Simulation summary

Within optB86b-vdW on r2SCAN geometries, dissolved Sc in PtAl2 [Fm-3m] (rich limits set by the pure elements or spontaneous vacancies, ignoring other compounds) (remark: the same calculation in r2SCAN missed its lab check) is found to have an activation energy for Al-vacancy-mediated diffusion at equilibrium under Pt-rich conditions, referenced to the most stable site of 1.76 eV and an activation energy for Al-vacancy-mediated diffusion at equilibrium under Al-rich conditions, referenced to the most stable site of 3.09 eV.